Crystal	Symmetry	Case	Functional	Lattice parameter a [Å]	c lattice constant [Å]	Density [g cm⁻³]	Average nearest-neighbour interatomic distance [Å]	Shortest Se nearest-neighbour distance [Å]	Distance from selenium to the furthest atom in its first coordination sphere [Å]
Cd$_{3}$Zn$_{3}$SeTe$_{5}$	P3m1	at 2 GPa	DFT-HSE06	4.362	21.74	5.797	2.652	2.451	2.598